Computed values

- Ag5MnCl8 [I-4]: r2SCAN+U+rVV10 volume magnetization μ0M 0.19 T, spin polarization P at the Fermi energy 5 %